Compound, Case, Theory, Remark, Result
LaAlO3 with the perovskite structure, "monodomain C2/c phase under +2% (110) epitaxial strain, pseudocubic axes chosen so that a ≤ b, 0 K, lattice vectors fixed", LDA, not checked against measurements, minimum eigenvalue of the total (electronic + ionic) dielectric tensor 24.4; second-largest principal static dielectric constant 27.6; maximum static dielectric eigenvalue ε_max 31.3
"vacancy-compensated Sb-doped Pca2₁ Hf0.5Zr0.5O2, Sb on 6.25% of cation sites and vacancies on 1.56% of O sites", "zero external stress, random alloy modelled by one Hf15Zr15Sb2O63 SQS", r2SCAN+rVV10, -, mass per unit volume 8.125 g/cc; effective infrared-active mode frequency 300 1/cm
unsupported 10-cation-layer HfO2 (110) slab cleaved from the monoclinic P21/c phase, without adsorbed species, one-shot HSE06 on r2SCAN+rVV10 orbitals and geometries, not checked against measurements; the k-mesh can miss a band edge, bulk-referenced electron affinity (average of the two surfaces) 1.19 eV
"F2/amorphous SiO2 adsorption system, dried surface with strained, exposed silicon and 1.4 free OH per nm²", "coverage 0.69 per nm², reacted: split into 2 × F (on Si), 1 F-F bond opened", HSE06-D3//r2SCAN+rVV10, "the same calculation in r2SCAN+rVV10 missed its lab check; one small patch, and a learned potential made the glass; the surface is metastable, as it has a lower form; other products may be lower", reactive adsorption energy from the gas (negative if exothermic) -6.11 eV